clean TiN(100) surface, reaction [C4H9S]* + InMe3 → Me* + [C4H9S]InMe2 (InMe3 = trimethylindium) at a full inhibitor layer of butanethiol (bound by BuSH → C4H9S* + ½ H2; 5.6 per nm²), surface cell area 1.78 nm²
functional: r²SCAN+rVV10
remark: not checked against measurements; from a constrained structure, not a true saddle; its electronic state is in doubt; the constraint may raise the top; the reference layer relaxed to a lower form
activation energy E<sub>a</sub> referenced to the adsorbed state: 1.99 eV

amorphous HfO<sub>2</sub> surface with 6.7 OH groups per nm² after bis(tert-butylimido)bis(dimethylamido)molybdenum reacts with O-H* to form O-Mo(NtBu)2(NMe2)* and release dimethylamine, reaction Mo(NtBu)2(NMe2)* + H2 → MoH(NtBu)(NHtBu)(NMe2)*, surface cell area 2.39 nm²
functional: HSE06-D3(BJ)//r²SCAN+rVV10
remark: not checked against measurements; one patch of a glass that a learned potential made; other bonds change too; the reference surface relaxed to a lower form
activation energy E<sub>a</sub> referenced to the adsorbed state: 1.48 eV
E<sub>TS</sub> relative to the separated reactants: 1.38 eV
energy of the adsorbed products relative to the separated reactants: 0.00 eV

amorphous Al<sub>2</sub>O<sub>3</sub> with 7.2×10¹⁴ OH/cm², reaction C6H12BO3* + H* → C6H13BO3 at a full inhibitor layer of pinacolborane (bound by HBpin + H* → BC6H12O2* + H2; 2.7 per nm²), surface cell area 1.11 nm²
functional: HSE06-D3(BJ)//r²SCAN+rVV10
remark: r2SCAN+rVV10 missed its lab check on layers' densities and losses; one patch of a glass that a learned potential made; the slab has a lower form
activation barrier: 0.74 eV
reaction energy excluding product desorption: 0.61 eV
reaction energy to the separated products: 1.53 eV
desorption energy E<sub>des</sub> of the gas-phase product: 0.91 eV

bare Pt(111), reaction C4H10O3P* → C4H9O3P + H* at a full inhibitor layer of butylphosphonic acid (bound by BuPO3H2 → PC4H10O3* + ½ H2; 4.8 per nm²), 1.67 nm² cell
functional: r²SCAN+rVV10
remark: this method missed its lab check on layers' densities and losses; the reference surface relaxed to a lower form
activation barrier: 0.86 eV
reaction energy excluding product desorption: 0.50 eV